Q: What does RPBE//r2SCAN+rVV10 give for the removal of one surface atom as GeF4(g) on initially bare Si0.5Ge0.5(100), with buckled dimers (p(2×2)), after adsorbing 16.3 F per nm² (1.23 nm² slab cell) (remark: not checked against measurements; a rebuilt layer, which a real surface needn't reach; an upper bound; one random arrangement of the alloy)?
A: The removal energy at the easiest site found, with any ligands taken from the surface is 3.51 eV.

Q: What does r2SCAN+rVV10 give for one CO2 molecule in hydrogenated amorphous silicon, with 10% H (modelled as H12Si108) (at one cell's lowest site, centred 2.16 Å from the nearest atom of the undisturbed glass, closest contact C to H 2.29 Å) (remark: not checked against measurements; a learned potential made the glass; for the intact gas, which may also react with the glass)?
A: The dissolution energy (referenced to the free gas, negative if favorable) is -0.13 eV and the ΔZPE of dissolution is 0.02 eV.